Relaxed structures from a DFT study of these cases:
- Mo(CO)6 adsorbed on a full inhibitor layer of 3-hexyne (bound by hexyne → C6H9* + ½ H2; 2.8 per nm²) on bare TiN(100)
- the reaction Mo(CO)6 → Mo(CO)5* + CO* at a full inhibitor layer of 3-hexyne (bound by hexyne → C6H9* + ½ H2; 2.8 per nm²) on bare TiN(100)
- Mo(CO)6 adsorbed on a full inhibitor layer of 3-hexyne (bound by hexyne → C6H9* + ½ H2; 2.8 per nm²), less one molecule per cell, on bare TiN(100)

They can include metastable forms and reference structures, such as a clean host or a free molecule. Learned potentials proposed many of the starting structures, and made any amorphous part.

A slab (C36H45MoN80O6Ti80), relaxed in r2SCAN+rVV10 with the first 80 atoms held:
248
Lattice="13.3585 0 0 0 13.3585 0 0 0 27.5" pbc="T T F"
N 0 0 6
N 6.679 0 6
Ti 4.676 0.668 6
Ti 11.355 0.668 6
N 2.672 1.336 6
N 9.351 1.336 6
Ti 0.668 2.004 6
Ti 7.347 2.004 6
N 5.343 2.672 6
N 12.023 2.672 6
Ti 3.34 3.34 6
Ti 10.019 3.34 6
N 1.336 4.008 6
N 8.015 4.008 6
Ti 6.011 4.676 6
Ti 12.691 4.676 6
N 4.008 5.343 6
N 10.687 5.343 6
Ti 2.004 6.011 6
Ti 8.683 6.011 6
N 0 6.679 6
N 6.679 6.679 6
Ti 4.676 7.347 6
Ti 11.355 7.347 6
N 2.672 8.015 6
N 9.351 8.015 6
Ti 0.668 8.683 6
Ti 7.347 8.683 6
N 5.343 9.351 6
N 12.023 9.351 6
Ti 3.34 10.019 6
Ti 10.019 10.019 6
N 1.336 10.687 6
N 8.015 10.687 6
Ti 6.011 11.355 6
Ti 12.691 11.355 6
N 4.008 12.023 6
N 10.687 12.023 6
Ti 2.004 12.691 6
Ti 8.683 12.691 6
Ti 0 0 8.112
Ti 6.679 0 8.112
N 4.676 0.668 8.112
N 11.355 0.668 8.112
Ti 2.672 1.336 8.112
Ti 9.351 1.336 8.112
N 0.668 2.004 8.112
N 7.347 2.004 8.112
Ti 5.343 2.672 8.112
Ti 12.023 2.672 8.112
N 3.34 3.34 8.112
N 10.019 3.34 8.112
Ti 1.336 4.008 8.112
Ti 8.015 4.008 8.112
N 6.011 4.676 8.112
N 12.691 4.676 8.112
Ti 4.008 5.343 8.112
Ti 10.687 5.343 8.112
N 2.004 6.011 8.112
N 8.683 6.011 8.112
Ti 0 6.679 8.112
Ti 6.679 6.679 8.112
N 4.676 7.347 8.112
N 11.355 7.347 8.112
Ti 2.672 8.015 8.112
Ti 9.351 8.015 8.112
N 0.668 8.683 8.112
N 7.347 8.683 8.112
Ti 5.343 9.351 8.112
Ti 12.023 9.351 8.112
N 3.34 10.019 8.112
N 10.019 10.019 8.112
Ti 1.336 10.687 8.112
Ti 8.015 10.687 8.112
N 6.011 11.355 8.112
N 12.691 11.355 8.112
Ti 4.008 12.023 8.112
Ti 10.687 12.023 8.112
N 2.004 12.691 8.112
N 8.683 12.691 8.112
N 6.677 0 10.243
Ti 4.701 0.658 10.217
Ti 11.336 0.69 10.244
N 2.673 1.332 10.233
Ti 0.647 2.004 10.217
Ti 7.368 1.984 10.218
N 5.351 2.677 10.233
Ti 10.05 3.341 10.235
Ti 3.347 3.357 10.212
N 1.334 4.014 10.235
N 8.018 4.01 10.237
Ti 5.991 4.711 10.216
Ti 12.664 4.666 10.216
N 4.006 5.351 10.248
Ti 2.036 6.028 10.238
Ti 8.689 6.018 10.241
N 0.007 6.68 10.234
Ti 11.354 7.333 10.243
Ti 0.68 8.71 10.217
Ti 3.35 9.996 10.247
Ti 9.996 10.022 10.243
N 1.344 10.686 10.243
Ti 12.704 11.341 10.236
Ti 6.034 11.351 10.246
N 4.012 12.016 10.245
N 10.683 12.026 10.249
Ti 1.994 12.662 10.219
Ti 8.657 12.693 10.236
N 13.35 13.356 10.242
N 9.354 1.335 10.251
N 12.027 2.667 10.252
N 10.682 5.344 10.253
N 6.68 6.683 10.262
Ti 4.681 7.354 10.256
N 2.673 8.016 10.253
N 9.343 8.017 10.253
Ti 7.315 8.68 10.252
N 12.015 9.347 10.251
N 5.34 9.355 10.265
N 8.014 10.681 10.251
Ti 2.673 1.335 12.208
Ti 5.344 2.674 12.215
Ti 1.339 4.002 12.217
Ti 8.018 4.02 12.215
Ti 0 6.675 12.227
Ti 9.352 8.003 12.247
Ti 4.01 12.024 12.236
Ti 10.686 12.027 12.238
Ti 0.001 13.356 12.231
N 0.692 1.994 12.34
N 7.343 2.043 12.287
N 3.332 3.318 12.342
N 10 3.325 12.322
N 6.027 4.65 12.296
N 12.717 4.696 12.295
N 2.001 5.998 12.343
N 0.64 8.674 12.277
N 7.354 8.662 12.347
Ti 12.019 9.35 12.273
N 3.358 10.029 12.333
N 6.002 11.392 12.322
N 8.69 12.685 12.33
Ti 6.669 0.033 12.395
N 4.659 0.679 12.356
N 11.363 0.664 12.379
Ti 9.337 1.334 12.358
Ti 12.049 2.679 12.375
Ti 3.999 5.319 12.387
Ti 10.705 5.317 12.396
N 8.682 6.004 12.374
Ti 6.639 6.663 12.396
N 11.355 7.341 12.388
N 4.661 7.37 12.363
Ti 2.661 8.034 12.357
N 10.021 10.014 12.364
Ti 1.335 10.695 12.381
Ti 7.992 10.688 12.356
N 12.682 11.361 12.382
N 2.005 12.702 12.363
Ti 5.34 9.359 12.484
H 0.176 7.246 14.502
C 6.711 0.405 14.621
C 4.127 5.063 14.644
C 1.421 10.57 14.636
C 12.469 2.895 14.698
C 10.725 4.858 14.708
C 2.165 8.065 14.721
C 5.593 9.627 14.729
C 7.888 0.847 14.82
C 9.196 1.198 14.827
C 11.612 3.799 14.796
H 9.691 4.522 14.779
C 5.152 5.78 14.82
H 1.45 6.032 14.766
C 6.369 6.404 14.797
C 1.828 9.382 14.792
C 6.758 10.158 14.783
C 7.986 10.693 14.806
O 12.091 9.182 14.89
H 8.033 11.779 14.866
H 9.44 2.252 14.967
H 2.188 4.251 15.042
H 7.547 4.597 15.011
C 1.113 7.028 15.034
H 6.377 7.473 15.012
H 3.184 7.78 14.973
H 10.089 10.305 14.966
H 0.263 12.307 15.002
H 10.052 12.57 14.958
H 2.682 12.985 14.966
H 11.229 0.524 15.058
H 8.469 6.107 15.143
H 4.702 0.73 15.173
H 13.205 0.96 15.158
H 10.493 6.956 15.225
H 9.084 8.872 15.216
H 1.021 2.226 15.271
C 10.229 0.218 15.352
H 3.528 3.219 15.431
C 7.527 5.627 15.391
C 9.155 9.951 15.393
H 5.269 12.466 15.446
C 5.564 0.161 15.542
C 13.33 1.995 15.495
C 3.194 4.265 15.484
C 1.028 11.709 15.514
C 11.008 6.063 15.588
H 12.074 6.281 15.604
H 3.847 9.926 15.923
C 2.218 12.593 15.874
C 12.178 9.06 16.029
C 4.815 9.43 16.013
H 0.838 7.015 16.093
H 4.583 8.365 16.121
H 10.199 0.139 16.443
H 0.554 11.348 16.433
H 2.972 12.022 16.418
H 1.911 0.079 16.495
H 7.46 5.556 16.483
H 9.197 10.104 16.477
H 10.688 5.892 16.622
C 3.116 4.71 16.941
C 5.835 0.507 17.001
C 13.071 2.094 16.996
H 2.788 5.749 17.009
H 6.087 1.565 17.103
H 12.043 1.808 17.225
H 5.776 10.964 17.217
H 13.217 3.121 17.337
C 5.538 9.899 17.27
H 4.1 4.641 17.409
H 6.48 9.359 17.401
H 6.678 13.286 17.384
H 2.416 4.091 17.506
H 4.964 0.298 17.627
H 0.384 1.443 17.561
Mo 12.276 8.978 18.085
C 0.928 9.418 18.053
O 2.051 9.62 18.079
C 11.78 10.97 18.116
C 12.802 6.993 18.217
C 10.309 8.38 18.196
H 4.923 9.731 18.157
O 11.528 12.082 18.177
O 9.239 7.997 18.296
O 13.106 5.903 18.371
C 12.324 9.055 20.134
O 12.341 9.122 21.274

A slab (C36H45MoN80O6Ti80), relaxed in r2SCAN+rVV10 with the first 80 atoms held:
248
Lattice="13.3585 0 0 0 13.3585 0 0 0 27.5" pbc="T T F"
N 0 0 6
N 6.679 0 6
Ti 4.676 0.668 6
Ti 11.355 0.668 6
N 2.672 1.336 6
N 9.351 1.336 6
Ti 0.668 2.004 6
Ti 7.347 2.004 6
N 5.343 2.672 6
N 12.023 2.672 6
Ti 3.34 3.34 6
Ti 10.019 3.34 6
N 1.336 4.008 6
N 8.015 4.008 6
Ti 6.011 4.676 6
Ti 12.691 4.676 6
N 4.008 5.343 6
N 10.687 5.343 6
Ti 2.004 6.011 6
Ti 8.683 6.011 6
N 0 6.679 6
N 6.679 6.679 6
Ti 4.676 7.347 6
Ti 11.355 7.347 6
N 2.672 8.015 6
N 9.351 8.015 6
Ti 0.668 8.683 6
Ti 7.347 8.683 6
N 5.343 9.351 6
N 12.023 9.351 6
Ti 3.34 10.019 6
Ti 10.019 10.019 6
N 1.336 10.687 6
N 8.015 10.687 6
Ti 6.011 11.355 6
Ti 12.691 11.355 6
N 4.008 12.023 6
N 10.687 12.023 6
Ti 2.004 12.691 6
Ti 8.683 12.691 6
Ti 0 0 8.112
Ti 6.679 0 8.112
N 4.676 0.668 8.112
N 11.355 0.668 8.112
Ti 2.672 1.336 8.112
Ti 9.351 1.336 8.112
N 0.668 2.004 8.112
N 7.347 2.004 8.112
Ti 5.343 2.672 8.112
Ti 12.023 2.672 8.112
N 3.34 3.34 8.112
N 10.019 3.34 8.112
Ti 1.336 4.008 8.112
Ti 8.015 4.008 8.112
N 6.011 4.676 8.112
N 12.691 4.676 8.112
Ti 4.008 5.343 8.112
Ti 10.687 5.343 8.112
N 2.004 6.011 8.112
N 8.683 6.011 8.112
Ti 0 6.679 8.112
Ti 6.679 6.679 8.112
N 4.676 7.347 8.112
N 11.355 7.347 8.112
Ti 2.672 8.015 8.112
Ti 9.351 8.015 8.112
N 0.668 8.683 8.112
N 7.347 8.683 8.112
Ti 5.343 9.351 8.112
Ti 12.023 9.351 8.112
N 3.34 10.019 8.112
N 10.019 10.019 8.112
Ti 1.336 10.687 8.112
Ti 8.015 10.687 8.112
N 6.011 11.355 8.112
N 12.691 11.355 8.112
Ti 4.008 12.023 8.112
Ti 10.687 12.023 8.112
N 2.004 12.691 8.112
N 8.683 12.691 8.112
N 13.351 0.003 10.24
Ti 4.703 0.659 10.218
Ti 11.333 0.692 10.242
N 2.675 1.334 10.234
Ti 0.648 2.007 10.216
Ti 7.369 1.982 10.227
N 5.351 2.675 10.237
Ti 10.046 3.342 10.243
Ti 3.347 3.361 10.216
N 1.333 4.016 10.236
N 8.016 4.008 10.242
Ti 5.991 4.707 10.219
Ti 12.663 4.669 10.218
N 4.003 5.353 10.247
Ti 2.031 6.028 10.243
N 0.005 6.682 10.24
Ti 11.349 7.325 10.24
N 9.345 8.014 10.247
Ti 0.688 8.711 10.214
Ti 7.318 8.67 10.243
N 12.017 9.349 10.239
Ti 3.345 10 10.245
Ti 9.991 10.02 10.232
N 1.346 10.69 10.243
N 8.014 10.677 10.249
Ti 6.035 11.346 10.246
Ti 12.713 11.352 10.224
N 4.014 12.017 10.245
N 10.685 12.026 10.245
Ti 1.997 12.665 10.218
Ti 8.658 12.696 10.232
N 6.677 13.355 10.246
N 9.353 1.335 10.256
N 12.026 2.669 10.25
N 10.682 5.341 10.259
Ti 8.693 6.017 10.25
N 6.679 6.678 10.261
Ti 4.677 7.355 10.261
N 2.672 8.017 10.259
N 5.339 9.353 10.261
Ti 0.002 0 12.228
Ti 2.674 1.338 12.209
Ti 5.344 2.67 12.222
Ti 1.338 4.008 12.219
Ti 8.02 4.017 12.225
Ti 13.351 6.682 12.237
Ti 12.026 9.363 12.224
Ti 4.011 12.025 12.236
Ti 10.691 12.028 12.231
N 0.691 1.998 12.328
N 7.34 2.032 12.315
N 9.998 3.32 12.332
N 6.021 4.649 12.301
N 12.716 4.695 12.297
Ti 9.358 7.997 12.255
N 0.633 8.688 12.28
N 7.351 8.654 12.31
N 3.361 10.03 12.324
N 10.034 10.019 12.338
Ti 8.01 10.672 12.339
N 6.006 11.379 12.322
N 8.693 12.667 12.327
Ti 6.675 0.006 12.393
N 4.663 0.677 12.356
N 11.363 0.662 12.379
Ti 9.328 1.323 12.379
Ti 12.039 2.676 12.361
N 3.332 3.324 12.355
Ti 3.994 5.332 12.383
Ti 10.711 5.321 12.423
N 1.992 6.007 12.355
N 8.684 6 12.384
Ti 6.636 6.658 12.387
N 4.66 7.373 12.367
N 11.359 7.352 12.4
Ti 2.645 8.036 12.355
Ti 1.335 10.713 12.399
N 12.684 11.362 12.377
N 2.009 12.71 12.362
Ti 5.339 9.367 12.47
C 4.057 5.215 14.647
H 10.05 9.142 14.635
C 1.558 10.645 14.631
C 6.674 0.187 14.655
C 12.52 2.826 14.705
C 10.791 4.809 14.71
H 0.948 6.198 14.664
H 13.277 7.661 14.735
H 8.577 8.128 14.669
C 5.644 9.612 14.703
C 7.84 0.643 14.842
C 9.137 1.07 14.819
C 11.662 3.723 14.786
H 9.756 4.47 14.755
C 5.153 5.816 14.825
C 6.411 6.344 14.81
C 2.028 8.08 14.788
C 1.845 9.419 14.816
C 6.852 10.034 14.778
C 8.179 10.235 14.791
H 2.136 4.308 14.924
H 7.495 4.468 14.913
H 10.155 12.507 14.888
H 13.216 0.853 15.011
H 1.092 2.068 15.046
H 9.305 2.13 15.02
H 6.493 7.407 15.043
H 3.015 7.665 14.978
H 8.562 11.228 15.014
H 4.612 0.383 15.06
H 11.208 0.55 15.095
C 0.843 7.198 15.099
C 9.055 9.034 15.065
H 3.923 2.566 15.246
H 8.491 5.916 15.159
H 1.938 12.66 15.164
C 10.228 0.148 15.337
C 0.062 1.87 15.369
C 7.521 5.471 15.362
H 10.641 6.881 15.381
H 5.27 12.159 15.39
C 3.045 4.53 15.501
H 0.33 12.104 15.534
C 5.482 13.231 15.493
O 12.021 10.06 15.58
C 1.386 11.799 15.562
C 11.07 5.93 15.708
H 12.14 6.076 15.83
H 4.582 8.25 15.933
H 3.903 9.844 15.904
C 4.853 9.31 15.951
C 3.61 3.225 16.061
H 9.181 8.85 16.138
H 0.705 7.051 16.177
H 2.729 5.182 16.322
H 10.172 0.007 16.423
H 7.438 5.325 16.445
H 2.869 2.697 16.667
H 4.486 3.425 16.68
H 10.656 5.697 16.694
C 11.746 10.019 16.689
C 13.329 1.909 16.891
C 5.63 0.245 16.964
C 1.815 11.53 17.002
H 5.831 1.313 17.07
H 2.88 11.299 17.052
H 12.322 1.655 17.224
H 0.672 1.204 17.342
H 0.203 2.911 17.259
H 6.493 9.024 17.341
C 5.577 9.615 17.257
H 5.861 10.668 17.315
H 1.275 10.674 17.413
H 6.461 13.062 17.416
H 4.72 0.009 17.522
H 1.628 12.395 17.642
H 4.944 9.382 18.116
O 8.549 11.543 18.055
C 9.52 10.989 18.282
O 9.579 7.27 18.511
C 10.206 8.223 18.534
Mo 11.264 9.979 18.684
C 13 8.929 19.022
C 12.219 11.774 18.976
O 0.603 8.337 19.187
O 12.718 12.779 19.184
C 10.837 9.97 20.695
O 10.607 9.97 21.812

A slab (C36H45MoN80O6Ti80), relaxed in r2SCAN+rVV10 with the first 80 atoms held:
248
Lattice="13.3585 0 0 0 13.3585 0 0 0 27.5" pbc="T T F"
N 0 0 6
N 6.679 0 6
Ti 4.676 0.668 6
Ti 11.355 0.668 6
N 2.672 1.336 6
N 9.351 1.336 6
Ti 0.668 2.004 6
Ti 7.347 2.004 6
N 5.343 2.672 6
N 12.023 2.672 6
Ti 3.34 3.34 6
Ti 10.019 3.34 6
N 1.336 4.008 6
N 8.015 4.008 6
Ti 6.011 4.676 6
Ti 12.691 4.676 6
N 4.008 5.343 6
N 10.687 5.343 6
Ti 2.004 6.011 6
Ti 8.683 6.011 6
N 0 6.679 6
N 6.679 6.679 6
Ti 4.676 7.347 6
Ti 11.355 7.347 6
N 2.672 8.015 6
N 9.351 8.015 6
Ti 0.668 8.683 6
Ti 7.347 8.683 6
N 5.343 9.351 6
N 12.023 9.351 6
Ti 3.34 10.019 6
Ti 10.019 10.019 6
N 1.336 10.687 6
N 8.015 10.687 6
Ti 6.011 11.355 6
Ti 12.691 11.355 6
N 4.008 12.023 6
N 10.687 12.023 6
Ti 2.004 12.691 6
Ti 8.683 12.691 6
Ti 0 0 8.112
Ti 6.679 0 8.112
N 4.676 0.668 8.112
N 11.355 0.668 8.112
Ti 2.672 1.336 8.112
Ti 9.351 1.336 8.112
N 0.668 2.004 8.112
N 7.347 2.004 8.112
Ti 5.343 2.672 8.112
Ti 12.023 2.672 8.112
N 3.34 3.34 8.112
N 10.019 3.34 8.112
Ti 1.336 4.008 8.112
Ti 8.015 4.008 8.112
N 6.011 4.676 8.112
N 12.691 4.676 8.112
Ti 4.008 5.343 8.112
Ti 10.687 5.343 8.112
N 2.004 6.011 8.112
N 8.683 6.011 8.112
Ti 0 6.679 8.112
Ti 6.679 6.679 8.112
N 4.676 7.347 8.112
N 11.355 7.347 8.112
Ti 2.672 8.015 8.112
Ti 9.351 8.015 8.112
N 0.668 8.683 8.112
N 7.347 8.683 8.112
Ti 5.343 9.351 8.112
Ti 12.023 9.351 8.112
N 3.34 10.019 8.112
N 10.019 10.019 8.112
Ti 1.336 10.687 8.112
Ti 8.015 10.687 8.112
N 6.011 11.355 8.112
N 12.691 11.355 8.112
Ti 4.008 12.023 8.112
Ti 10.687 12.023 8.112
N 2.004 12.691 8.112
N 8.683 12.691 8.112
Ti 4.693 0.66 10.211
N 2.668 1.334 10.235
Ti 0.639 2.008 10.22
Ti 7.368 1.978 10.222
N 5.351 2.675 10.236
Ti 10.049 3.336 10.246
Ti 3.345 3.358 10.212
N 1.334 4.015 10.236
N 8.018 4.003 10.243
Ti 5.994 4.707 10.22
Ti 12.667 4.669 10.214
Ti 2.035 6.027 10.245
Ti 8.684 6.007 10.241
N 0.008 6.683 10.237
Ti 11.349 7.325 10.231
N 9.346 8.019 10.246
Ti 0.693 8.713 10.205
Ti 7.319 8.669 10.241
N 12.017 9.35 10.243
Ti 3.356 9.994 10.24
Ti 10.001 10.056 10.248
N 1.342 10.691 10.238
Ti 6.037 11.35 10.24
Ti 12.681 11.367 10.247
N 4.013 12.015 10.242
N 10.683 12.03 10.223
Ti 1.994 12.662 10.218
N 6.682 13.353 10.243
N 13.347 0.004 10.256
Ti 11.322 0.665 10.284
N 9.351 1.335 10.273
N 12.023 2.663 10.254
N 10.681 5.341 10.252
N 4.006 5.35 10.252
N 6.68 6.678 10.261
Ti 4.68 7.353 10.258
N 2.675 8.015 10.256
N 5.344 9.352 10.258
N 8.016 10.681 10.257
Ti 8.692 12.691 10.268
Ti 2.676 1.338 12.209
Ti 5.338 2.668 12.219
Ti 1.337 4.007 12.221
Ti 8.019 4.01 12.23
Ti 0 6.683 12.233
Ti 9.355 8.005 12.244
Ti 12.027 9.343 12.222
Ti 4.004 12.022 12.231
Ti 0.015 0.011 12.25
N 4.655 0.676 12.344
N 7.327 2.025 12.302
N 3.331 3.321 12.339
N 9.993 3.332 12.345
N 6.024 4.647 12.298
N 12.717 4.703 12.282
N 0.636 8.684 12.265
N 7.357 8.654 12.318
N 3.365 10.027 12.325
N 10.02 9.983 12.328
Ti 8.012 10.675 12.35
N 12.724 11.344 12.348
N 6.005 11.375 12.313
N 8.664 12.675 12.335
Ti 6.664 -0.001 12.386
N 11.368 0.707 12.391
Ti 9.313 1.325 12.423
N 0.688 2.003 12.352
Ti 12.028 2.684 12.414
Ti 4.012 5.326 12.39
Ti 10.708 5.336 12.374
N 2 6.003 12.355
N 8.681 6.001 12.378
Ti 6.655 6.65 12.404
N 4.661 7.372 12.36
N 11.362 7.355 12.376
Ti 2.649 8.033 12.364
Ti 1.326 10.702 12.388
Ti 10.713 12.019 12.383
N 2.011 12.705 12.361
Ti 5.348 9.369 12.46
C 10.889 12.063 14.452
C 6.522 0.078 14.65
H 13.326 7.505 14.606
C 1.465 10.634 14.634
C 12.271 2.975 14.652
H 7.982 3.285 14.672
C 4.118 5.102 14.658
H 1.1 6.123 14.719
C 2.034 8.082 14.716
H 8.92 8.315 14.68
C 5.672 9.617 14.686
C 7.685 0.532 14.8
C 8.829 1.294 14.801
C 11.559 4.013 14.793
H 9.729 4.95 14.752
C 10.8 5.146 14.77
C 5.151 5.809 14.806
C 6.339 6.492 14.768
H 6.236 7.577 14.778
C 1.782 9.416 14.792
C 6.878 10.04 14.8
C 8.185 10.34 14.829
H 2.176 4.227 14.87
H 10.201 9.54 14.878
H 3.034 7.727 14.954
H 8.468 11.377 15.007
H 1.607 12.72 14.975
H 4.469 0.206 15.102
H 9.748 0.82 15.138
H 0.46 1.61 15.138
H 3.927 2.439 15.08
C 0.903 7.143 15.053
H 11.176 7.287 15.06
C 9.187 9.262 15.172
H 8.435 6.338 15.283
C 8.581 2.679 15.369
H 5.169 11.984 15.369
C 3.085 4.397 15.464
C 1.3 11.821 15.524
C 5.361 13.055 15.492
C 12.899 2.004 15.592
H 9.516 3.187 15.568
C 11.169 6.349 15.62
O 11.027 12.146 15.608
H 12.242 1.134 15.723
H 7.481 4.928 15.749
C 7.468 6.011 15.661
H 3.846 9.846 15.744
H 0.233 11.961 15.736
H 4.531 8.259 15.831
C 3.615 3.044 15.937
C 4.792 9.319 15.87
H 12.146 6.219 16.077
H 0.705 7.102 16.129
H 9.196 9.031 16.243
H 8.009 2.647 16.301
H 2.777 5 16.326
H 10.448 6.458 16.435
H 2.852 2.492 16.491
H 4.485 3.178 16.581
H 3.145 11.562 16.623
H 7.361 6.418 16.673
H 0.444 3.551 16.8
C 2.089 11.731 16.828
C 13.214 2.642 16.944
C 5.565 0.045 16.965
H 5.739 1.116 17.081
C 5.396 9.614 17.232
H 5.664 10.665 17.334
H 6.306 9.032 17.389
H 1.733 10.903 17.446
H 2.003 12.653 17.402
H 6.436 12.879 17.361
H 12.293 2.923 17.459
H 0.42 1.968 17.588
O 12.314 9.148 17.557
H 4.696 13.129 17.567
C 11.824 10.174 17.684
Mo 10.946 12.018 17.895
C 10.106 0.523 18.04
H 4.691 9.364 18.029
C 9.081 11.199 17.972
O 9.655 1.565 18.184
O 8.066 10.763 18.274
C 12.717 12.855 18.444
O 0.258 13.308 18.995
C 10.806 11.792 19.827
O 10.715 11.656 20.966

A slab (C36H45MoN80O6Ti80), relaxed in r2SCAN+rVV10 with the first 80 atoms held:
248
Lattice="13.3585 0 0 0 13.3585 0 0 0 27.5" pbc="T T F"
N 0 0 6
N 6.679 0 6
Ti 4.676 0.668 6
Ti 11.355 0.668 6
N 2.672 1.336 6
N 9.351 1.336 6
Ti 0.668 2.004 6
Ti 7.347 2.004 6
N 5.343 2.672 6
N 12.023 2.672 6
Ti 3.34 3.34 6
Ti 10.019 3.34 6
N 1.336 4.008 6
N 8.015 4.008 6
Ti 6.011 4.676 6
Ti 12.691 4.676 6
N 4.008 5.343 6
N 10.687 5.343 6
Ti 2.004 6.011 6
Ti 8.683 6.011 6
N 0 6.679 6
N 6.679 6.679 6
Ti 4.676 7.347 6
Ti 11.355 7.347 6
N 2.672 8.015 6
N 9.351 8.015 6
Ti 0.668 8.683 6
Ti 7.347 8.683 6
N 5.343 9.351 6
N 12.023 9.351 6
Ti 3.34 10.019 6
Ti 10.019 10.019 6
N 1.336 10.687 6
N 8.015 10.687 6
Ti 6.011 11.355 6
Ti 12.691 11.355 6
N 4.008 12.023 6
N 10.687 12.023 6
Ti 2.004 12.691 6
Ti 8.683 12.691 6
Ti 0 0 8.112
Ti 6.679 0 8.112
N 4.676 0.668 8.112
N 11.355 0.668 8.112
Ti 2.672 1.336 8.112
Ti 9.351 1.336 8.112
N 0.668 2.004 8.112
N 7.347 2.004 8.112
Ti 5.343 2.672 8.112
Ti 12.023 2.672 8.112
N 3.34 3.34 8.112
N 10.019 3.34 8.112
Ti 1.336 4.008 8.112
Ti 8.015 4.008 8.112
N 6.011 4.676 8.112
N 12.691 4.676 8.112
Ti 4.008 5.343 8.112
Ti 10.687 5.343 8.112
N 2.004 6.011 8.112
N 8.683 6.011 8.112
Ti 0 6.679 8.112
Ti 6.679 6.679 8.112
N 4.676 7.347 8.112
N 11.355 7.347 8.112
Ti 2.672 8.015 8.112
Ti 9.351 8.015 8.112
N 0.668 8.683 8.112
N 7.347 8.683 8.112
Ti 5.343 9.351 8.112
Ti 12.023 9.351 8.112
N 3.34 10.019 8.112
N 10.019 10.019 8.112
Ti 1.336 10.687 8.112
Ti 8.015 10.687 8.112
N 6.011 11.355 8.112
N 12.691 11.355 8.112
Ti 4.008 12.023 8.112
Ti 10.687 12.023 8.112
N 2.004 12.691 8.112
N 8.683 12.691 8.112
Ti 4.691 0.662 10.21
N 2.667 1.334 10.235
Ti 0.64 2.008 10.218
Ti 7.37 1.981 10.22
N 5.351 2.674 10.235
N 12.022 2.663 10.25
Ti 10.047 3.335 10.242
Ti 3.345 3.359 10.215
N 1.334 4.014 10.239
N 8.016 4.005 10.244
Ti 5.989 4.707 10.224
Ti 12.668 4.669 10.217
Ti 2.036 6.024 10.247
Ti 8.685 6.008 10.244
N 0.009 6.682 10.239
Ti 11.35 7.326 10.234
N 9.346 8.019 10.244
Ti 0.692 8.712 10.208
Ti 7.32 8.67 10.241
N 12.018 9.35 10.243
Ti 3.354 9.996 10.24
Ti 10.002 10.054 10.247
N 1.342 10.691 10.24
Ti 6.035 11.347 10.235
Ti 12.682 11.366 10.247
N 4.013 12.016 10.238
N 10.685 12.029 10.222
Ti 1.994 12.662 10.219
N 6.682 13.353 10.242
N 13.348 0.003 10.254
Ti 11.322 0.665 10.279
N 9.35 1.334 10.271
N 10.682 5.341 10.254
N 4.005 5.351 10.254
N 6.68 6.678 10.262
Ti 4.679 7.353 10.261
N 2.674 8.015 10.257
N 5.344 9.351 10.257
N 8.017 10.682 10.255
Ti 8.696 12.691 10.265
Ti 0.014 0.009 12.248
Ti 2.675 1.335 12.211
Ti 5.337 2.666 12.218
Ti 1.337 4.006 12.226
Ti 8.017 4.011 12.23
Ti 13.357 6.683 12.237
Ti 9.358 8.006 12.245
Ti 12.029 9.344 12.223
Ti 4.005 12.025 12.228
N 4.658 0.674 12.336
N 0.684 2.001 12.349
N 7.325 2.023 12.298
N 9.99 3.332 12.338
N 6.024 4.649 12.306
N 12.717 4.697 12.296
N 0.637 8.684 12.27
N 7.356 8.658 12.316
N 3.365 10.028 12.322
N 10.021 9.984 12.323
Ti 8.012 10.674 12.343
N 6.006 11.376 12.302
N 8.664 12.677 12.33
Ti 6.671 -0.001 12.362
N 11.365 0.704 12.382
Ti 9.311 1.325 12.434
Ti 12.028 2.682 12.406
N 3.332 3.32 12.353
Ti 4.011 5.318 12.414
Ti 10.71 5.336 12.369
N 2.002 6.003 12.357
N 8.682 6.001 12.379
Ti 6.653 6.657 12.391
N 4.663 7.375 12.36
N 11.363 7.354 12.382
Ti 2.651 8.035 12.357
Ti 1.329 10.708 12.398
N 12.725 11.345 12.352
Ti 10.711 12.02 12.382
N 2.011 12.707 12.365
Ti 5.346 9.377 12.463
H 0.829 6.256 14.533
C 10.831 12.034 14.458
C 12.14 2.882 14.641
H 8.891 8.298 14.577
C 1.496 10.635 14.636
H 7.751 3.172 14.672
H 9.719 4.976 14.713
C 4.169 5.181 14.65
C 2.018 8.078 14.742
C 5.66 9.662 14.685
C 6.488 13.352 14.664
C 7.632 0.477 14.795
C 8.772 1.266 14.762
C 11.505 3.965 14.816
C 10.794 5.123 14.799
C 5.222 5.869 14.82
C 6.402 6.542 14.823
H 6.321 7.629 14.814
H 13.263 7.762 14.829
C 1.825 9.417 14.799
C 6.874 10.064 14.793
C 8.188 10.326 14.826
H 4.609 12.33 14.775
H 4.2 1.47 14.904
H 3 7.658 14.944
H 10.19 9.49 14.862
H 12.558 0.822 14.989
H 8.498 11.35 15.021
H 1.344 2.125 15.072
H 2.13 4.785 15.129
C 0.822 7.219 15.063
H 11.143 7.255 15.123
C 9.168 9.212 15.124
H 1.64 12.703 15.084
H 9.68 0.818 15.166
C 8.473 2.649 15.318
H 8.505 6.381 15.289
H 9.381 3.234 15.399
C 5.246 12.99 15.384
C 12.617 1.777 15.524
H 3.252 3.549 15.597
C 3.125 4.638 15.565
C 1.29 11.783 15.57
O 10.895 12.071 15.623
H 7.567 4.945 15.713
C 7.548 6.031 15.668
C 11.17 6.307 15.665
H 0.21 11.926 15.708
C 4.464 0.881 15.789
H 4.47 8.326 15.811
H 3.899 9.959 15.832
C 4.809 9.362 15.89
C 0.703 2.027 15.953
H 12.163 6.182 16.087
H 0.766 6.971 16.128
H 9.154 8.913 16.176
H 3.544 0.613 16.312
H 8.007 2.611 16.309
H 5.495 12.401 16.271
H 5.065 1.516 16.442
H 11.975 1.677 16.408
H 0.777 2.953 16.526
H 10.473 6.389 16.504
H 1.081 1.212 16.57
H 7.456 6.397 16.697
H 3.053 11.556 16.813
C 1.97 11.622 16.928
C 3.171 5.204 16.981
H 3.033 6.287 16.971
C 5.496 9.534 17.235
H 6.345 8.855 17.325
H 4.14 4.998 17.439
H 5.882 10.547 17.37
H 1.636 10.709 17.424
O 12.661 9.269 17.493
H 2.394 4.765 17.61
C 12.053 10.227 17.645
H 1.758 12.468 17.583
Mo 10.882 11.891 17.902
C 9.619 0.137 18.092
H 4.804 9.323 18.054
C 9.259 10.676 18.099
O 8.901 1.011 18.262
C 12.459 13.127 18.282
O 8.395 10.006 18.444
O 13.273 0.451 18.717
C 10.929 11.686 19.842
O 10.959 11.557 20.985
